Relaxed structures from a DFT study of Pt at the (11-21)[1-100] symmetric tilt grain boundary in hcp Ru

They can include metastable forms and reference structures, such as a clean host or a free molecule. Learned potentials proposed many of the starting structures, and made any amorphous part.

A periodic cell (PtRu159), relaxed in r2SCAN with the first 28 atoms held:
160
Lattice="9.3673 0 0 -4.6836 8.9433 0 0 0 25.8807" pbc="T T T"
Ru 2.342 2.517 0
Ru 7.025 2.517 0
Ru 0 6.989 0
Ru 4.684 6.989 0
Ru 1.033 0.376 0.723
Ru 5.717 0.376 0.723
Ru -1.309 4.848 0.723
Ru 3.375 4.848 0.723
Ru 0.158 2.822 1.337
Ru 4.842 2.822 1.337
Ru -2.184 7.294 1.337
Ru 2.5 7.294 1.337
Ru 3.35 0.806 1.944
Ru 8.034 0.806 1.944
Ru 1.008 5.278 1.944
Ru 5.692 5.278 1.944
Ru 1.333 0.806 23.937
Ru 6.017 0.806 23.937
Ru -1.008 5.278 23.937
Ru 3.675 5.278 23.937
Ru -0.158 2.822 24.543
Ru 4.526 2.822 24.543
Ru -2.5 7.294 24.543
Ru 2.184 7.294 24.543
Ru 3.65 0.376 25.157
Ru 8.334 0.376 25.157
Ru 1.309 4.848 25.157
Ru 5.992 4.848 25.157
Ru 2.497 3.227 2.605
Ru 7.179 3.227 2.606
Ru 0.155 7.698 2.606
Ru 4.838 7.698 2.607
Ru 0.971 1.2 3.246
Ru 5.654 1.199 3.247
Ru -1.371 5.671 3.247
Ru 3.312 5.671 3.247
Ru 0.188 3.653 3.884
Ru 4.871 3.653 3.884
Ru -2.154 8.124 3.885
Ru 2.529 8.125 3.884
Ru 3.308 1.622 4.536
Ru 7.991 1.621 4.537
Ru 0.966 6.094 4.537
Ru 5.65 6.093 4.537
Ru 2.525 4.064 5.187
Ru 7.209 4.064 5.186
Ru 0.184 8.536 5.188
Ru 4.867 8.534 5.183
Ru 0.967 2.031 5.831
Ru 5.653 2.032 5.831
Ru -1.373 6.504 5.831
Ru 3.31 6.505 5.831
Ru 2.523 0 6.466
Ru 7.207 -0.001 6.467
Ru 0.181 4.472 6.467
Ru 4.864 4.471 6.467
Ru 3.312 2.434 7.102
Ru 7.994 2.437 7.102
Ru 0.97 6.908 7.105
Ru 5.652 6.91 7.103
Ru 4.869 0.406 7.749
Ru -2.158 4.876 7.748
Ru 2.526 4.874 7.746
Ru 0.185 0.409 7.757
Ru 5.648 2.846 8.4
Ru 0.966 2.851 8.394
Ru -1.375 7.317 8.395
Ru 3.308 7.317 8.398
Ru 2.526 0.815 9.045
Ru 7.216 0.817 9.048
Ru 4.87 5.29 9.048
Ru 0.188 5.291 9.051
Ru -1.37 3.271 9.684
Ru 3.312 3.269 9.687
Ru -3.712 7.736 9.69
Ru 0.973 7.742 9.694
Ru 0.158 1.239 10.308
Ru 4.83 1.243 10.342
Ru -2.189 5.711 10.326
Ru 2.495 5.713 10.327
Ru 1.016 3.675 10.985
Ru 5.686 3.67 10.988
Ru -1.332 8.127 10.986
Ru 3.345 8.134 10.989
Ru 2.517 1.627 11.593
Ru 7.145 1.655 11.584
Ru 0.162 6.114 11.608
Ru 4.836 6.113 11.601
Ru -1.328 4.103 12.209
Ru 3.37 4.088 12.21
Ru -3.647 8.54 12.22
Ru 1.041 8.561 12.23
Pt 0 1.938 12.938
Ru 4.685 1.952 12.938
Ru -2.349 6.418 12.939
Ru 2.349 6.418 12.938
Ru -1.046 8.563 13.649
Ru 1.322 4.106 13.67
Ru 5.991 4.091 13.67
Ru 3.642 8.541 13.659
Ru 6.845 1.628 14.289
Ru 2.218 1.656 14.298
Ru -0.168 6.116 14.275
Ru 4.526 6.115 14.281
Ru -1.019 3.676 14.894
Ru 3.679 3.672 14.892
Ru -3.348 8.136 14.891
Ru 1.33 8.129 14.894
Ru 4.535 1.244 15.538
Ru -0.16 1.24 15.572
Ru -2.497 5.714 15.553
Ru 2.187 5.711 15.554
Ru 1.367 3.274 16.197
Ru 6.053 3.271 16.194
Ru -0.976 7.744 16.187
Ru 3.709 7.738 16.191
Ru 2.148 0.818 16.833
Ru 6.838 0.815 16.835
Ru -0.191 5.291 16.829
Ru 4.494 5.289 16.832
Ru 3.716 2.847 17.48
Ru -0.969 2.852 17.486
Ru -3.31 7.318 17.482
Ru 1.372 7.319 17.485
Ru -0.186 0.409 18.124
Ru 4.497 0.407 18.132
Ru -2.528 4.875 18.134
Ru 2.157 4.877 18.133
Ru 1.372 2.439 18.779
Ru 6.054 2.436 18.778
Ru -0.971 6.91 18.776
Ru 3.713 6.912 18.777
Ru -0.183 4.471 19.413
Ru 4.501 4.47 19.413
Ru -2.525 8.942 19.412
Ru 2.159 8.942 19.414
Ru -0.97 2.033 20.049
Ru 3.712 2.034 20.049
Ru -3.313 6.507 20.049
Ru 1.371 6.506 20.049
Ru 2.155 4.065 20.695
Ru 6.84 4.065 20.694
Ru -0.186 8.536 20.693
Ru 4.497 8.535 20.698
Ru 1.374 1.622 21.343
Ru 6.058 1.623 21.343
Ru -0.967 6.095 21.343
Ru 3.716 6.094 21.343
Ru -0.189 3.653 21.996
Ru 4.494 3.652 21.995
Ru -2.531 8.125 21.995
Ru 2.152 8.124 21.995
Ru 3.711 1.2 22.634
Ru 8.394 1.201 22.634
Ru 1.369 5.672 22.634
Ru 6.054 5.672 22.634
Ru 2.185 3.226 23.274
Ru 6.868 3.226 23.275
Ru -0.157 7.698 23.274
Ru 4.527 7.698 23.273

A periodic cell (PtRu159), relaxed in r2SCAN with the first 28 atoms held:
160
Lattice="9.3673 0 0 -4.6836 8.9433 0 0 0 25.8807" pbc="T T T"
Ru 2.342 2.517 0
Ru 7.025 2.517 0
Ru 0 6.989 0
Ru 4.684 6.989 0
Ru 1.033 0.376 0.723
Ru 5.717 0.376 0.723
Ru -1.309 4.848 0.723
Ru 3.375 4.848 0.723
Ru 0.158 2.822 1.337
Ru 4.842 2.822 1.337
Ru -2.184 7.294 1.337
Ru 2.5 7.294 1.337
Ru 3.35 0.806 1.944
Ru 8.034 0.806 1.944
Ru 1.008 5.278 1.944
Ru 5.692 5.278 1.944
Ru 1.333 0.806 23.937
Ru 6.017 0.806 23.937
Ru -1.008 5.278 23.937
Ru 3.675 5.278 23.937
Ru -0.158 2.822 24.543
Ru 4.526 2.822 24.543
Ru -2.5 7.294 24.543
Ru 2.184 7.294 24.543
Ru 3.65 0.376 25.157
Ru 8.334 0.376 25.157
Ru 1.309 4.848 25.157
Ru 5.992 4.848 25.157
Ru 2.496 3.228 2.605
Ru 7.18 3.227 2.606
Ru 0.155 7.7 2.607
Ru 4.838 7.7 2.606
Ru 0.971 1.2 3.247
Ru 5.654 1.202 3.247
Ru -1.371 5.672 3.246
Ru 3.312 5.674 3.246
Ru 0.188 3.655 3.884
Ru 4.871 3.656 3.884
Ru -2.155 8.126 3.88
Ru 2.529 8.127 3.885
Ru 3.306 1.624 4.537
Ru 7.992 1.625 4.537
Ru 0.965 6.097 4.537
Ru 5.649 6.097 4.536
Ru 2.525 4.068 5.187
Ru 7.21 4.068 5.187
Ru 0.184 8.54 5.186
Ru 4.868 8.54 5.187
Ru 0.967 2.038 5.83
Ru 5.653 2.035 5.829
Ru -1.375 6.511 5.832
Ru 3.31 6.51 5.831
Ru 2.521 0.007 6.477
Ru 7.206 0.007 6.467
Ru 0.181 4.474 6.468
Ru 4.864 4.475 6.465
Ru 3.312 2.445 7.101
Ru 7.994 2.442 7.107
Ru 0.969 6.911 7.102
Ru 5.651 6.913 7.103
Ru 0.185 0.411 7.748
Ru 4.866 0.41 7.744
Ru -2.157 4.88 7.75
Ru 2.526 4.883 7.744
Ru 0.966 2.852 8.396
Ru 5.65 2.857 8.394
Ru -1.377 7.32 8.398
Ru 3.304 7.326 8.4
Ru 2.531 0.819 9.029
Ru 0.182 5.296 9.049
Ru 4.872 5.3 9.047
Ru 7.204 0.825 9.062
Ru -1.372 3.279 9.692
Ru 3.321 3.299 9.677
Ru -3.715 7.745 9.687
Ru 0.967 7.744 9.689
Ru 0.138 1.248 10.324
Ru 4.851 1.242 10.314
Ru -2.188 5.721 10.33
Ru 2.495 5.721 10.333
Ru 0.994 3.7 10.988
Ru 5.69 3.67 10.986
Ru -1.336 8.116 11.003
Ru 3.344 8.137 10.997
Pt 2.493 1.638 11.612
Ru 7.176 1.656 11.597
Ru 0.157 6.122 11.605
Ru 4.83 6.12 11.605
Ru -1.306 4.096 12.223
Ru 3.383 4.103 12.225
Ru -3.687 8.537 12.217
Ru 1.031 8.563 12.213
Ru 4.723 1.952 12.945
Ru -2.345 6.425 12.947
Ru 2.34 6.42 12.942
Ru -0.045 1.938 12.973
Ru 1.302 4.08 13.657
Ru 5.998 4.09 13.665
Ru 3.651 8.547 13.679
Ru -1.023 8.559 13.68
Ru 2.169 1.635 14.296
Ru 6.879 1.642 14.273
Ru -0.159 6.109 14.28
Ru 4.526 6.104 14.279
Ru -1.008 3.66 14.898
Ru 3.673 3.653 14.888
Ru -3.349 8.124 14.89
Ru 1.329 8.129 14.887
Ru 2.183 5.705 15.546
Ru -0.155 1.232 15.561
Ru 4.523 1.237 15.558
Ru -2.497 5.709 15.553
Ru 1.37 3.265 16.194
Ru 6.054 3.262 16.187
Ru -0.972 7.735 16.192
Ru 3.711 7.731 16.195
Ru 2.154 0.812 16.827
Ru 6.835 0.812 16.83
Ru -0.189 5.282 16.832
Ru 4.494 5.279 16.829
Ru -0.968 2.841 17.485
Ru 3.717 2.843 17.484
Ru -3.309 7.314 17.483
Ru 1.376 7.313 17.481
Ru -0.186 0.399 18.135
Ru 4.498 0.399 18.133
Ru -2.528 4.871 18.133
Ru 2.157 4.872 18.133
Ru 1.372 2.432 18.776
Ru 6.055 2.432 18.776
Ru -0.97 6.904 18.778
Ru 3.714 6.904 18.777
Ru -0.182 4.466 19.413
Ru 4.502 4.464 19.413
Ru -2.524 8.936 19.417
Ru 2.16 8.936 19.412
Ru 3.713 2.029 20.05
Ru -3.313 6.501 20.049
Ru 1.371 6.502 20.049
Ru -0.971 2.03 20.05
Ru 2.156 4.061 20.694
Ru 6.84 4.061 20.694
Ru -0.185 8.533 20.694
Ru 4.498 8.532 20.694
Ru 1.374 1.62 21.344
Ru 6.059 1.62 21.343
Ru -0.967 6.091 21.343
Ru 3.717 6.091 21.344
Ru 4.495 3.65 21.996
Ru -0.189 3.65 21.996
Ru -2.531 8.122 21.996
Ru 2.153 8.122 21.996
Ru 3.712 1.199 22.634
Ru 8.395 1.198 22.634
Ru 1.37 5.67 22.634
Ru 6.053 5.67 22.634
Ru 2.185 3.225 23.274
Ru 6.869 3.225 23.275
Ru -0.157 7.696 23.275
Ru 4.527 7.696 23.275

A periodic cell (PtRu159), relaxed in r2SCAN with the first 28 atoms held:
160
Lattice="9.3673 0 0 -4.6836 8.9433 0 0 0 25.8807" pbc="T T T"
Ru 2.342 2.517 0
Ru 7.025 2.517 0
Ru 0 6.989 0
Ru 4.684 6.989 0
Ru 1.033 0.376 0.723
Ru 5.717 0.376 0.723
Ru -1.309 4.848 0.723
Ru 3.375 4.848 0.723
Ru 0.158 2.822 1.337
Ru 4.842 2.822 1.337
Ru -2.184 7.294 1.337
Ru 2.5 7.294 1.337
Ru 3.35 0.806 1.944
Ru 8.034 0.806 1.944
Ru 1.008 5.278 1.944
Ru 5.692 5.278 1.944
Ru 1.333 0.806 23.937
Ru 6.017 0.806 23.937
Ru -1.008 5.278 23.937
Ru 3.675 5.278 23.937
Ru -0.158 2.822 24.543
Ru 4.526 2.822 24.543
Ru -2.5 7.294 24.543
Ru 2.184 7.294 24.543
Ru 3.65 0.376 25.157
Ru 8.334 0.376 25.157
Ru 1.309 4.848 25.157
Ru 5.992 4.848 25.157
Ru 2.497 3.227 2.606
Ru 7.18 3.227 2.605
Ru 0.155 7.698 2.606
Ru 4.839 7.698 2.606
Ru 0.972 1.2 3.247
Ru 5.655 1.2 3.248
Ru -1.37 5.671 3.246
Ru 3.313 5.671 3.247
Ru 0.188 3.652 3.885
Ru 4.873 3.654 3.884
Ru -2.153 8.125 3.884
Ru 2.53 8.124 3.884
Ru 3.309 1.623 4.538
Ru 7.993 1.622 4.532
Ru 0.967 6.094 4.536
Ru 5.651 6.094 4.537
Ru 2.527 4.064 5.187
Ru 7.213 4.063 5.188
Ru 0.186 8.536 5.187
Ru 4.868 8.537 5.186
Ru 0.97 2.033 5.83
Ru 5.654 2.033 5.83
Ru -1.372 6.505 5.832
Ru 3.312 6.504 5.831
Ru 2.524 0.001 6.469
Ru 7.21 0.004 6.468
Ru 0.184 4.472 6.464
Ru 4.866 4.469 6.465
Ru 3.313 2.439 7.105
Ru 7.997 2.442 7.116
Ru 0.971 6.907 7.104
Ru 5.655 6.907 7.101
Ru 0.188 0.403 7.746
Ru 4.87 0.404 7.744
Ru -2.156 4.881 7.749
Ru 2.53 4.876 7.754
Ru 0.966 2.847 8.395
Ru 5.654 2.846 8.393
Ru -1.374 7.321 8.396
Ru 3.31 7.319 8.399
Ru 0.19 5.289 9.046
Ru 4.874 5.293 9.044
Ru 2.532 0.818 9.057
Ru 7.215 0.815 9.051
Ru -1.368 3.264 9.674
Ru 3.33 3.27 9.708
Ru -3.71 7.742 9.685
Ru 0.98 7.742 9.681
Ru 0.164 1.24 10.323
Ru 4.845 1.234 10.323
Ru -2.195 5.731 10.322
Ru 2.499 5.718 10.332
Ru 5.67 3.646 10.972
Ru 1.036 3.662 10.976
Ru -1.332 8.132 11.001
Ru 3.35 8.138 10.993
Ru 2.498 1.637 11.62
Ru 7.179 1.629 11.624
Ru 0.187 6.143 11.578
Ru 4.844 6.114 11.587
Pt -1.282 4.088 12.242
Ru 3.378 4.093 12.226
Ru -3.642 8.555 12.22
Ru 1.039 8.56 12.221
Ru 0.035 1.918 12.923
Ru 4.704 1.945 12.918
Ru -2.385 6.428 12.972
Ru 2.324 6.419 12.96
Ru 1.311 4.076 13.67
Ru 5.936 4.093 13.666
Ru -1.046 8.572 13.654
Ru 3.64 8.565 13.658
Ru 2.171 1.646 14.302
Ru 6.855 1.649 14.298
Ru -0.155 6.121 14.261
Ru 4.521 6.122 14.277
Ru -1.008 3.667 14.911
Ru 3.666 3.668 14.882
Ru -3.355 8.128 14.892
Ru 1.328 8.132 14.89
Ru 4.527 1.241 15.546
Ru -0.158 1.238 15.551
Ru -2.504 5.715 15.555
Ru 2.174 5.715 15.555
Ru 1.358 3.269 16.202
Ru 6.048 3.271 16.197
Ru -0.976 7.742 16.183
Ru 3.706 7.743 16.188
Ru 2.148 0.816 16.834
Ru 6.832 0.817 16.831
Ru -0.194 5.293 16.833
Ru 4.489 5.288 16.827
Ru 3.713 2.849 17.482
Ru -0.972 2.851 17.477
Ru -3.313 7.317 17.482
Ru 1.37 7.317 17.483
Ru -0.19 0.406 18.131
Ru 4.494 0.405 18.129
Ru -2.532 4.877 18.136
Ru 2.154 4.876 18.136
Ru 1.369 2.437 18.777
Ru 6.052 2.436 18.776
Ru -0.974 6.911 18.776
Ru 3.711 6.91 18.777
Ru -0.186 4.47 19.412
Ru 4.499 4.47 19.412
Ru -2.527 8.941 19.414
Ru 2.157 8.942 19.415
Ru 3.71 2.033 20.048
Ru -3.316 6.505 20.05
Ru 1.368 6.506 20.049
Ru -0.973 2.032 20.053
Ru 2.154 4.064 20.694
Ru 6.838 4.064 20.694
Ru -0.188 8.536 20.694
Ru 4.496 8.536 20.694
Ru 1.373 1.622 21.343
Ru 6.056 1.622 21.344
Ru -0.969 6.094 21.343
Ru 3.715 6.094 21.343
Ru -0.19 3.652 21.996
Ru 4.493 3.652 21.996
Ru -2.532 8.124 21.995
Ru 2.151 8.124 21.995
Ru 3.71 1.2 22.634
Ru 8.394 1.2 22.633
Ru 1.369 5.671 22.634
Ru 6.052 5.671 22.634
Ru 2.184 3.226 23.274
Ru 6.868 3.227 23.274
Ru -0.158 7.697 23.274
Ru 4.526 7.697 23.274

A periodic cell (PtRu159), relaxed in r2SCAN with the first 28 atoms held:
160
Lattice="9.3673 0 0 -4.6836 8.9433 0 0 0 25.8807" pbc="T T T"
Ru 2.342 2.517 0
Ru 7.025 2.517 0
Ru 0 6.989 0
Ru 4.684 6.989 0
Ru 1.033 0.376 0.723
Ru 5.717 0.376 0.723
Ru -1.309 4.848 0.723
Ru 3.375 4.848 0.723
Ru 0.158 2.822 1.337
Ru 4.842 2.822 1.337
Ru -2.184 7.294 1.337
Ru 2.5 7.294 1.337
Ru 3.35 0.806 1.944
Ru 8.034 0.806 1.944
Ru 1.008 5.278 1.944
Ru 5.692 5.278 1.944
Ru 1.333 0.806 23.937
Ru 6.017 0.806 23.937
Ru -1.008 5.278 23.937
Ru 3.675 5.278 23.937
Ru -0.158 2.822 24.543
Ru 4.526 2.822 24.543
Ru -2.5 7.294 24.543
Ru 2.184 7.294 24.543
Ru 3.65 0.376 25.157
Ru 8.334 0.376 25.157
Ru 1.309 4.848 25.157
Ru 5.992 4.848 25.157
Ru 2.497 3.228 2.606
Ru 7.181 3.229 2.606
Ru 0.155 7.701 2.606
Ru 4.838 7.7 2.606
Ru 0.972 1.202 3.244
Ru 5.655 1.203 3.248
Ru -1.371 5.675 3.247
Ru 3.313 5.675 3.247
Ru 0.19 3.656 3.885
Ru 4.871 3.657 3.884
Ru -2.154 8.13 3.884
Ru 2.531 8.13 3.885
Ru 3.308 1.629 4.536
Ru 7.992 1.628 4.537
Ru 0.967 6.1 4.537
Ru 5.65 6.099 4.536
Ru 2.527 4.072 5.187
Ru 7.21 4.07 5.186
Ru 0.185 8.544 5.187
Ru 4.87 8.544 5.187
Ru 0.97 2.043 5.841
Ru 5.654 2.043 5.832
Ru -1.372 6.511 5.83
Ru 3.311 6.511 5.833
Ru 2.524 0.008 6.466
Ru 7.207 0.007 6.465
Ru 0.181 4.483 6.464
Ru 4.866 4.481 6.468
Ru 3.313 2.447 7.103
Ru 7.999 2.447 7.102
Ru 0.97 6.918 7.1
Ru 5.654 6.915 7.105
Ru 4.872 0.416 7.749
Ru -2.157 4.89 7.746
Ru 2.528 4.886 7.748
Ru 0.187 0.412 7.75
Ru 0.965 2.854 8.381
Ru 5.654 2.859 8.409
Ru -1.376 7.332 8.396
Ru 3.311 7.33 8.399
Ru 2.533 0.827 9.049
Ru 7.218 0.829 9.05
Ru 0.185 5.324 9.037
Ru 4.875 5.305 9.052
Ru -1.372 3.282 9.678
Ru 3.335 3.281 9.686
Ru -3.708 7.755 9.69
Ru 0.975 7.759 9.69
Ru 0.151 1.226 10.331
Ru 4.838 1.25 10.334
Ru -2.187 5.73 10.328
Ru 2.507 5.754 10.33
Pt 1.007 3.669 11.011
Ru 5.694 3.677 10.991
Ru -1.333 8.144 10.996
Ru 3.351 8.144 10.997
Ru 2.547 1.623 11.598
Ru 7.193 1.658 11.585
Ru 4.848 6.135 11.599
Ru 0.144 6.156 11.596
Ru -1.323 4.106 12.238
Ru 3.418 4.105 12.242
Ru -3.647 8.586 12.233
Ru 1.041 8.576 12.225
Ru -2.357 6.43 12.949
Ru 2.328 6.417 12.948
Ru -0.065 1.947 13
Ru 4.67 1.946 12.964
Ru 1.332 4.066 13.684
Ru 5.976 4.088 13.651
Ru 3.642 8.545 13.669
Ru -1.032 8.552 13.665
Ru 2.178 1.619 14.269
Ru 6.877 1.635 14.267
Ru -0.155 6.095 14.268
Ru 4.519 6.104 14.281
Ru 3.67 3.643 14.902
Ru -1.006 3.655 14.902
Ru -3.355 8.121 14.891
Ru 1.328 8.123 14.887
Ru -2.504 5.701 15.547
Ru -0.163 1.228 15.554
Ru 4.518 1.226 15.558
Ru 2.179 5.699 15.553
Ru 1.366 3.256 16.187
Ru 6.051 3.256 16.186
Ru -0.975 7.722 16.186
Ru 3.709 7.726 16.194
Ru 2.151 0.804 16.83
Ru 6.833 0.804 16.829
Ru -0.192 5.278 16.834
Ru 4.493 5.275 16.832
Ru -0.969 2.834 17.484
Ru 3.715 2.835 17.486
Ru -3.312 7.307 17.483
Ru 1.372 7.308 17.483
Ru -0.187 0.393 18.137
Ru 4.496 0.393 18.133
Ru -2.529 4.866 18.132
Ru 2.154 4.866 18.132
Ru 1.369 2.427 18.779
Ru 6.053 2.428 18.774
Ru -0.973 6.899 18.777
Ru 3.711 6.899 18.777
Ru -0.184 4.461 19.413
Ru 4.5 4.461 19.413
Ru -2.526 8.932 19.412
Ru 2.158 8.933 19.412
Ru -0.973 2.026 20.049
Ru 3.711 2.026 20.049
Ru -3.314 6.498 20.049
Ru 1.369 6.498 20.048
Ru 2.155 4.058 20.694
Ru 6.838 4.058 20.693
Ru -0.187 8.529 20.694
Ru 4.496 8.529 20.695
Ru 1.374 1.617 21.344
Ru 6.057 1.617 21.343
Ru -0.968 6.088 21.343
Ru 3.715 6.088 21.343
Ru -0.19 3.648 21.995
Ru 4.494 3.648 21.995
Ru -2.531 8.119 21.996
Ru 2.152 8.12 21.996
Ru 3.71 1.196 22.634
Ru 8.394 1.197 22.634
Ru 1.369 5.668 22.634
Ru 6.052 5.668 22.634
Ru 2.185 3.224 23.274
Ru 6.868 3.224 23.274
Ru -0.157 7.695 23.274
Ru 4.526 7.696 23.273

A periodic cell (PtRu159), relaxed in r2SCAN with the first 28 atoms held:
160
Lattice="9.3673 0 0 -4.6836 8.9433 0 0 0 25.8807" pbc="T T T"
Ru 2.342 2.517 0
Ru 7.025 2.517 0
Ru 0 6.989 0
Ru 4.684 6.989 0
Ru 1.033 0.376 0.723
Ru 5.717 0.376 0.723
Ru -1.309 4.848 0.723
Ru 3.375 4.848 0.723
Ru 0.158 2.822 1.337
Ru 4.842 2.822 1.337
Ru -2.184 7.294 1.337
Ru 2.5 7.294 1.337
Ru 3.35 0.806 1.944
Ru 8.034 0.806 1.944
Ru 1.008 5.278 1.944
Ru 5.692 5.278 1.944
Ru 1.333 0.806 23.937
Ru 6.017 0.806 23.937
Ru -1.008 5.278 23.937
Ru 3.675 5.278 23.937
Ru -0.158 2.822 24.543
Ru 4.526 2.822 24.543
Ru -2.5 7.294 24.543
Ru 2.184 7.294 24.543
Ru 3.65 0.376 25.157
Ru 8.334 0.376 25.157
Ru 1.309 4.848 25.157
Ru 5.992 4.848 25.157
Ru 2.497 3.227 2.606
Ru 7.18 3.228 2.606
Ru 0.155 7.699 2.607
Ru 4.838 7.698 2.603
Ru 0.97 1.199 3.248
Ru 5.655 1.2 3.247
Ru -1.371 5.673 3.248
Ru 3.313 5.672 3.247
Ru 0.189 3.654 3.884
Ru 4.872 3.654 3.884
Ru -2.153 8.126 3.884
Ru 2.532 8.127 3.884
Ru 3.309 1.621 4.536
Ru 7.992 1.625 4.536
Ru 0.967 6.096 4.537
Ru 5.65 6.097 4.537
Ru 2.527 4.065 5.186
Ru 7.211 4.065 5.188
Ru 0.185 8.54 5.189
Ru 4.869 8.54 5.197
Ru 0.969 2.037 5.83
Ru 5.654 2.035 5.832
Ru -1.372 6.504 5.831
Ru 3.312 6.506 5.832
Ru 2.521 0.002 6.465
Ru 7.208 0.002 6.465
Ru 0.182 4.474 6.464
Ru 4.866 4.471 6.469
Ru 3.314 2.439 7.102
Ru 7.995 2.436 7.104
Ru 0.971 6.91 7.106
Ru 5.654 6.908 7.106
Ru 0.187 0.402 7.736
Ru -2.159 4.879 7.747
Ru 2.53 4.88 7.746
Ru 4.869 0.407 7.758
Ru 0.976 2.874 8.379
Ru 5.648 2.852 8.399
Ru -1.372 7.318 8.397
Ru 3.308 7.318 8.399
Ru 2.541 0.815 9.039
Ru 7.196 0.817 9.048
Ru 4.87 5.291 9.049
Ru 0.191 5.291 9.055
Ru -1.384 3.301 9.684
Ru 3.311 3.272 9.69
Ru -3.706 7.715 9.7
Ru 0.973 7.738 9.696
Pt 0.159 1.248 10.336
Ru 4.834 1.243 10.333
Ru -2.187 5.715 10.328
Ru 2.5 5.712 10.336
Ru 1.024 3.69 11.005
Ru 5.688 3.67 10.99
Ru -1.333 8.127 10.993
Ru 3.334 8.102 11.011
Ru 2.527 1.636 11.62
Ru 7.148 1.656 11.612
Ru 0.16 6.118 11.61
Ru 4.846 6.115 11.616
Ru -1.31 4.098 12.219
Ru 3.377 4.088 12.222
Ru 1.034 8.557 12.224
Ru -3.628 8.561 12.257
Ru 4.72 1.952 12.913
Ru -2.337 6.425 12.946
Ru 2.347 6.421 12.939
Ru -0.056 1.948 12.984
Ru 1.297 4.089 13.656
Ru 5.989 4.096 13.664
Ru -1.046 8.575 13.655
Ru 3.636 8.553 13.672
Ru 2.16 1.645 14.284
Ru 6.874 1.645 14.291
Ru -0.163 6.119 14.282
Ru 4.521 6.113 14.285
Ru -1.009 3.664 14.898
Ru 3.671 3.658 14.881
Ru -3.354 8.13 14.888
Ru 1.328 8.135 14.892
Ru -0.154 1.244 15.548
Ru 4.518 1.242 15.55
Ru 2.183 5.709 15.547
Ru -2.499 5.714 15.556
Ru 1.367 3.271 16.195
Ru 6.048 3.267 16.189
Ru -0.977 7.741 16.191
Ru 3.707 7.739 16.194
Ru 2.148 0.813 16.828
Ru 6.828 0.815 16.832
Ru -0.192 5.289 16.831
Ru 4.49 5.285 16.83
Ru -0.969 2.844 17.481
Ru 3.713 2.846 17.483
Ru -3.314 7.316 17.486
Ru 1.372 7.317 17.481
Ru -0.189 0.402 18.138
Ru 4.496 0.404 18.129
Ru -2.53 4.874 18.132
Ru 2.155 4.874 18.133
Ru 1.369 2.436 18.776
Ru 6.053 2.436 18.776
Ru -0.973 6.908 18.776
Ru 3.711 6.907 18.777
Ru -0.185 4.469 19.413
Ru 4.5 4.468 19.413
Ru -2.526 8.94 19.413
Ru 2.157 8.94 19.412
Ru 3.711 2.032 20.047
Ru -3.315 6.504 20.049
Ru 1.368 6.505 20.049
Ru -0.974 2.033 20.05
Ru 2.155 4.064 20.694
Ru 6.838 4.064 20.693
Ru -0.188 8.535 20.694
Ru 4.496 8.535 20.694
Ru 1.373 1.622 21.343
Ru 6.057 1.622 21.343
Ru -0.968 6.094 21.343
Ru 3.715 6.093 21.344
Ru -0.19 3.652 21.996
Ru 4.493 3.652 21.995
Ru -2.532 8.124 21.995
Ru 2.152 8.123 21.996
Ru 3.711 1.2 22.634
Ru 8.394 1.2 22.634
Ru 1.369 5.671 22.634
Ru 6.053 5.671 22.634
Ru 2.184 3.225 23.274
Ru 6.868 3.226 23.274
Ru -0.158 7.697 23.274
Ru 4.526 7.697 23.274
